Simulation summary

Crystal & Space group & System & Theory & Result \\
\hline
pyrite-type MgTe$_{2}$ & Pa-3, #205 & temperature: 600, bands: hse06, doping: 21 & Boltzmann transport at a constant relaxation time (r²SCAN's bands fitted to HSE06's, with spin-orbit coupling) & Seebeck coefficient with 10²¹ electrons per cm³ at 600 K from the bands alone -114 μV/K; conductivity mass with 10²¹ electrons per cm³ at 600 K 1.55 mₑ; complexity factor with 10²¹ electrons per cm³ at 600 K 1.6; peak power factor with electrons at 600 K for 10 fs 28.7 μW/(cm K²); peak power factor with electrons at 600 K for 10 fs along the best axis 28.7 μW/(cm K²); ratio of the best axis's peak power factor with electrons at 600 K to the worst axis's at that doping 1.0 \\
BaSeO$_{3}$ & R3m, #160 & - & DD-RSH-CAM with spin-orbit coupling & calculated excess of the least direct gap over the band gap by DD-RSH-CAM 0.00 eV \\